Calculated properties

Compound; Symmetry; Case; Method; Remark; Result
Nb8Ni; I4/mmm; -; MACE-MPA-0 (machine-learned potential); -; K_0 185 GPa
TaMnC; P-62m; -; PBEsol+DMFT; -; computed bandgap energy 0.00 eV
Ta4MoSSe9; R3m; -1.2% biaxial strain in the (0001) plane; r²SCAN+rVV10; -; "lattice parameter a 3.372 angstrom; c 96.77 angstrom; calculated density 8.170 g/cc; mean nearest-neighbor separation 2.554 angstrom; minimum distance from S to its nearest neighbors 2.463 angstrom; distance from sulfur to the furthest atom in its first coordination sphere 2.463 angstrom"
ordered Hf0.75Zr0.25Se2; R-3m; -; rev-vdW-DF2; -; computed E_g (direct) 0.189 eV
Co6PtNi; C2/m; -; DFT (PBEsol); -; K_0 242 GPa
IrCo3; Imm2; -; DFT (PBEsol); -; cell volume per atom 11.5 Å3/atom
V4N; Pm-3m; -; DFT (r2SCAN); without LO-TO splitting; highest-frequency Γ mode without LO–TO splitting 709 cm^-1
GdCr2Ge2; I4/mmm; on the lattice of NpCr2Ge2; PBEsol+U; -; "near-Fermi-level density of states (DOS, window half-width ≈ 0.2 eV) 0.488 states/eV per atom; spin polarisation near the Fermi level -11.51 %; maximum atom-resolved spin moment 6.915 Bohr magnetons"